Computed values

crystal & space group & case & method & remark & result & observed \\
\hline
monoclinic In3GaP2As2 & Cm, monoclinic & +1.6% (010) biaxial strain & WC & - & average volume per atom 26.4 Å³ per atom & - \\
orthorhombic BaCaHfZrO6 & Pmmm, orthorhombic & at 6 gigapascals & PBEsol & - & calculated minimum direct band gap 3.477 eV & - \\
orthorhombic MgHf2O5 & Cmcm, orthorhombic & (010) in-plane biaxial strain of +1%, no out-of-plane cell relaxation & PBEsol & - & average nearest-neighbour interatomic distance 2.017 angstrom; minimum distance from Hf to its nearest neighbors 1.971 angstrom; longest Hf bond length in the first coordination shell 2.227 angstrom & - \\
trigonal HfSn2SiO8 & P3m1, trigonal & - & PBEsol & - & average electron effective mass 0.69 m_0 & - \\
Sc3GaO6 & R3 & - & PET-OMat-S (machine-learned potential) & - & average volume per atom 11.5 Å³ per atom & - \\
As2Se3 & - & two-dimensional crystal, uniaxial strain of +2.4% in the sheet plane, transverse to the shortest primitive vector, no Poisson relaxation & PBE & - & calculated minimum direct band gap 0.873 eV & - \\
monoclinic Ga5AlAs6 & Cm, monoclinic & -1% (001) biaxial strain & PBE & - & orientationally averaged effective hole mass (harmonic average) 0.090 m_0; total energy per atom referenced to zero strain 1.916 meV/atom; mean biaxial stress (tension positive) -1.274 GPa & - \\
L12 Ni3Si & - & - & PBEsol & - & average volume per atom 10.4 Å³ per atom & - \\
YRu3Si2 & P6/mmm & on the lattice of YRu3Al2 & revPBE & - & net spin moment 0.04 Bohr magnetons per atom & - \\
monoclinic Sn3Ge3N8 & Pm, monoclinic & +0.75% (001) biaxial strain & PBEsol & - & average electron effective mass 0.16 m_0 & - \\
beta-MnB & - & - & PBEsol & - & longest Mn bond length in the first coordination shell 2.196 angstrom & - \\
TiTa3Mo4 & Cmm2 & -0.5% biaxial strain in the (010) plane & r²SCAN & - & unit cell dimension a 3.191 angstrom; b-axis lattice constant 4.665 angstrom; c 17.78 angstrom; density ρ 12.23 g/cm3; average nearest-neighbour interatomic distance 2.695 angstrom; minimum distance from Mo to its nearest neighbors 2.654 angstrom & - \\
monoclinic GeSiO4 & P2, monoclinic & - & r²SCAN & without LO-TO splitting & highest optical phonon frequency at Γ 1123 1/cm & - \\
orthorhombic MgCoGeO4 & Imma, orthorhombic & -0.5% (010) biaxial strain & LDA & - & maximum spin magnetic moment on a single atom 2.478 μB & - \\
monoclinic InGaAlN3 & Cm, monoclinic & - & PBE0@PBE & - & calculated minimum direct band gap 2.899 eV & - \\
LaPb2TaO6 & C2/m & -1.2% biaxial strain in the (001) plane & PBEsol & - & calculated minimum direct band gap 1.901 eV & - \\
Zr6BSnSi & P-62m & - & LDA & doubtful: it includes the strain energy of another functional's geometry & formation energy -0.58 eV atom⁻¹ & - \\
MnFeC2O6 & R-3 & - & r2SCAN+rVV10 & - & average volume per atom 9.8 Å³ per atom & - \\
cubic AlP & - & +1.6% (001) biaxial strain & PBE & - & lowest ω_opt(Γ) (< 0 if imaginary) 416.8 1/cm & - \\
Ti3AlN4 & Pm-3m & - & PET-OMat-S (machine-learned potential) & - & average volume per atom 9.4 Å³ per atom & - \\
Cs4TiGeCl12 & R-3m & - & PBEsol & - & G_H 6.09 GPa; Hill Young's modulus E_H 15.52 GPa; elastic modulus C11 20.30 GPa; elastic modulus C12 7.43 GPa; elastic modulus C13 6.55 GPa & - \\
monoclinic WMoS2Se2 & Pm, monoclinic & - & revPBE & - & orientationally averaged effective hole mass (harmonic average) 0.731 m_0 & - \\
monoclinic BaNaP6 & Cm, monoclinic & - & r²SCAN & - & average volume per atom 23.3 Å³ per atom & - \\
ringwoodite (Mg2SiO4) & - & - & PBEsol & - & calculated band gap E_g 4.93 eV & Mg2SiO4 (forsterite, Pnma): optical gap 7.5 eV (single crystal, onset of absorption, possibly excitonic, band gap may be higher, optical transmission) \\
orthorhombic NiSi & Pmmn, orthorhombic & at 4 gigapascals & MACE-MPA-0 (machine-learned potential) & doubtful: it relaxed to a cell whose proportions differ from the given one's by over 8% & lowest ω_opt(Γ) (< 0 if imaginary) 161.5 1/cm & - \\
cristobalite-like GeSe2 & I-42d, tetragonal & - & LDA & doubtful: it includes the strain energy of another functional's geometry & formation energy -0.19 eV atom⁻¹ & GeSe2 (phase not stated): formation enthalpy -0.322 eV/atom (single crystal, 298.15 K, mean of two discrepant calorimetric methods, uncertainty 12 kJ/mol, fluorine combustion) \\
tetragonal ScFe2Si3 & I4/mmm, tetragonal & - & PBE & - & formation energy -0.46 eV atom⁻¹ & - \\
WMoSe4 & - & two-dimensional crystal, under an in-plane biaxial strain of -1.2% & Stillinger-Weber (force field) & - & total energy per atom referenced to zero strain 4.270 meV/atom; average in-plane stress (tensile positive) -1.844 N/m & - \\
monoclinic Cr3MnSe4 & P2/m, monoclinic & - & PBEsol & - & minimum distance from Se to its nearest neighbors 2.507 angstrom; longest Se bond length in the first coordination shell 2.572 angstrom & - \\
monoclinic ScGa2Y3N6 & Cm, monoclinic & - & PET-MAD-S 1.6 (machine-learned potential) & - & lowest ω_opt(Γ) (< 0 if imaginary) 101.6 1/cm & - \\
cubic LiF & F-43m, cubic & - & PBE & - & average high-frequency dielectric constant 1.844; direction-averaged n(0) 1.358; birefringence (n_e − n_o) 0.000 & LiF (Fm-3m): electronic permittivity 1.9 (from n squared), refractive index 1.39 (at 580 nm) \\
TiP-type ZrAs & P63/mmc & - & PBEsol & - & lowest ω_opt(Γ) (< 0 if imaginary) 95.51 1/cm & - \\